We ran r2SCAN+rVV10 on the rubidium iridium gold antimonide Rb₆IrAu₅Sb₄ (P2/m, monoclinic) and found that its bulk modulus is 22 GPa.
We ran DFT-r2SCAN on CsTi2TaS6 (P63/mcm) and found that its bulk modulus is 33 GPa.
We ran r2SCAN+U on Fe2P2O7 (P-1) and found that its bulk modulus is 110 GPa.
We ran DFT-r2SCAN on Mo3IrPtB3 (R3m) and found that its bulk modulus is 247 GPa.
When the titanium tantalum vanadium oxide Ti₃TaVO₁₁ (P2₁/m, monoclinic) is calculated with r2SCAN+rVV10, the bulk modulus is 109 GPa.
When CdAl (P63/mmc) is calculated with r2SCAN+rVV10, the bulk modulus is 66 GPa.
When the Ni-Pt-Cu compound Ni₃Pt₈Cu (P3̄m1, trigonal) is calculated with DFT-r2SCAN, the bulk modulus is 234 GPa.
When the cadmium osmium oxide CdOsO₄ (Cmmm, orthorhombic) is calculated with DFT-r2SCAN, the bulk modulus is 158 GPa.